Simulation summary

Calculations on AlB2As3 in P3m1 (+1.6% biaxial strain in the (0001) plane, other dimensions held) with rVV10 (remark: doubtful) yield a strain energy of 7.623 meV atom⁻¹.

Calculations on Pt2In3Ga in P-4m2 (at 3 GPa) with PBEsol yield an average DOS within approximately ±0.2 eV of the Fermi level of 0.380 states/eV per atom.

With AM05, we obtain for Ru2AlO4 in Fd-3m a magnetic moment per atom of 0.1 μB per atom.

With MS2, we obtain for PbMg5S3Se3 in Cm (at 8 GPa) a calculated direct band gap of 2.051 eV.

Calculations on NbW2Si6 in C222 with PBEsol yield an average DOS within approximately ±0.2 eV of the Fermi level of 0.244 states/eV per atom.

Calculations on Mn6SSe4Te in P3m1 (on the lattice of Zn6SSe4Te) with r²SCAN yield a magnetic moment per atom of 2.5 μB per atom.

Calculations on In2GaP3 in Cm with PBE yield an electron band mass of 0.06 m₀.

Calculations on Mn4FeNiB4 in C2/m with WC yield an average DOS within approximately ±0.2 eV of the Fermi level of 0.918 states/eV per atom, a spin polarization P close to the Fermi level of 11.67 % and a maximum site-projected spin moment of 1.600 μ_B.

Calculations on Fe3Co5 in Pmm2 with PBE yield an a of 2.827 Å, a lattice constant b of 4.009 Å, a unit cell dimension c of 8.033 Å, a theoretical density of 8.430 g/cm^3, an avg. NN distance r_NN of 2.429 Å and a shortest Fe–neighbor distance in the first coordination shell of 2.405 Å.

Calculations on CdZnS2 in P3m1 (+1% biaxial strain in the (0001) plane) with PET-OMat-S (machine-learned potential) yield a volume of 23 Å^3/atom.

Calculations on TaWMoAs3 in Amm2 with PET-MAD-S 1.6 (machine-learned potential) yield a softest optical mode frequency at q = 0 (negative if unstable) of 67.87 cm-1.

Experimentally, ZrS2 (phase not stated) has a band gap of 1.7 eV (bulk). With HSE06@PBE, we obtain for zirconium disulphide in Pca21 a calculated band gap of 1.9 eV.